W6TaNb2 (C2/m)
functional: PBEsol
formation energy: -0.07 eV/atom

Zr3GeO8 (I-42m), La-for-Zr substitution (4-fold site), 1 in 6
functional: PBEsol
substitution energy: 3.06 eV

Er2O2Se (P-3m1)
functional: r2SCAN-L
density of states within about 0.2 eV of the Fermi level: 2.037 states/eV per atom
spin polarisation near the Fermi level: -95.30 %
largest spin moment on one atom: 2.790 μB

BaIrPdIn2 (P4/nmm), neutral In vacancy (4-fold site), 30-atom cell, from the pure elements
functional: r2SCAN+rVV10
formation energy: 2.70 eV

WNbS3Se (Pm), neutral missing Se atom, 36-atom cell, from the pure elements
functional: r2SCAN+D3(BJ)+SOC
remark: doubtful: it includes the strain energy of another functional's geometry
formation energy: 2.78 eV

AgIn5Se8 (P-42m)
functional: r2SCAN
elastic constant C44: 17.34 GPa
Poisson's ratio (Hill average): 0.289
longitudinal speed of sound in a polycrystal: 3.025 km/s
transverse speed of sound in a polycrystal: 1.648 km/s
elastic Debye temperature: 177.9 K

Y5ZrN6 (C2/m), (010) surface, 5.1 Å film
functional: PBEsol
work function: 2.40 eV

Co2PdNi (I-4m2), (100) surface, 3.6 Å film
functional: BLYP
net magnetic moment: 1.19 μB/atom